Q: What does r²SCAN+rVV10 give for a Mn2Au(110) [I4/mmm]/InSe(0001) [P6_3/mmc] stack?
A: The shortest distance across is 2.49 Å.